We ran r²SCAN+SOC on a neutral Nb antisite on the Ta site (Nb$_\text{Ta}$) in Al$_{6}$NbTa (Cmmm) (32-atom supercell at -0.75% (010) epitaxial strain ({001} in tetragonal indexing), pure-element chemical potentials) (remark: doubtful: it includes the strain energy of another functional's geometry) and found that its E$_{form}$ is -0.47 eV. We ran HSE06 on cubic antiperovskite Ba$_{3}$BiN and found that its calculated VBM–CBM gap is 0.56 eV. When La4N3H3 (P2/m) is calculated with PBEsol (remark: doubtful), the conduction-band effective mass is 0.57 m_e. When the neutral Ga vacancy (V$_\text{Ga}$) (site 2 of 6) in Ga$_{6}$N$_{5}$P (Cm) (calculated in a cell of 24 atoms) is calculated with r2SCAN (remark: doubtful: the moment doesn't fit the electron count, so bands are partly filled on this k-mesh), the total magnetic moment per cell is 2.123 Bohr magnetons and the largest single-site spin moment (m$_{max}$) is 0.527 Bohr magnetons. When GaInTi$_{6}$ (P-6m2) is calculated with PBEsol, the cell volume per atom is 16.6 Å3/atom. We ran r²SCAN+D3(BJ)-ATM on a (10-11) film of NaNbO$_{3}$ (sodium niobate) (thickness t ≈ 9 Å) and found that its ionization potential is 6.75 eV. We ran PBE+D3 on Cd at the In position (Cd$_\text{In}$) in Al$_{2}$GaInO$_{6}$ (R3) (1 out of 4) (remark: doubtful: it includes the strain energy of another functional's geometry) and found that its substitutional energy is 2.77 eV. When In substituting for Cd in CdO (Fm-3m) (6.25% In) is calculated with PBEsol, the near-Fermi-level density of states (DOS, window half-width ≈ 0.4 eV) is 0.037 states/eV per atom. We ran LDA on CPb$_{3}$Si$_{2}$ (I-4m2) and found that its a is 4.118 angstrom, its c is 17.68 angstrom, its density is 7.642 g/cm^3, its average distance from each atom to its closest neighbor is 2.494 angstrom and its minimum interatomic distance is 2.381 angstrom. We ran PBEsol on the neutral S vacancy (V$_\text{S}$) (site 1 of 2) in a sheet of Ga$_{4}$S$_{2}$SeTe (calculated in a cell of 32 atoms) (remark: doubtful) and found that its ionization potential is 5.58 eV. We ran optB88-vdW on the neutral Y vacancy (V$_\text{Y}$) in YAlO$_{3}$ (yttrium orthoaluminate) (R32) (calculated in a cell of 40 atoms) and found that its total magnetic moment per cell is 2.999 Bohr magnetons and its largest single-site spin moment (m$_{max}$) is 0.355 Bohr magnetons. When a wurtzite zinc oxide(10-10) slab (8.5 Å thick layer) is calculated with r2SCAN, the calculated VBM–CBM gap is 1.40 eV. Experimentally, bulk ZnO (P63mc) has a band gap of 3.44 eV.